DFT results

[DFT-PBEsol] Hg4SSe2Te in C2, No. 5: enthalpy of formation = -0.2 eV/atom
[SevenNet-0 (machine-learned potential)] NiAgCu2 in P2/m, No. 10 (remark: without LO-TO splitting): highest Γ-point phonon frequency = 251 cm-1